| compound | case | method | remark | overall energy of reaction per atom etched [eV] |
|---|---|---|---|---|
| SrF2(111) | reaction Sr* + 2 F* + CO(g) → Sr vacancy + SrF2(CO)(g) at a top Sr atom (originally bonded to 7 F), 1.29 nm² cell | ωB97M-V//r2SCAN+rVV10 | not checked against measurements | 6.60 |